crystal  system  theory  Hirshfeld charge q(Sc) [e]  Hirshfeld spin population on the Sc atom
gaseous ScCp2(SiH3)⁺  doublet, rearranged, cation of: bis(cyclopentadienyl)(silyl)scandium  ωB97X-D3(BJ)  0.45  0.18
gaseous ScH(OiPr)2⁺  doublet, rearranged, cation of: hydridodiisopropoxoscandium  ωB97X-D3(BJ)  0.76  0.97
gaseous ScH(tBu)2⁻  doublet, rearranged, anion of: bis(tert-butyl)hydridoscandium  ωB97X-D3(BJ)  0.11  0.86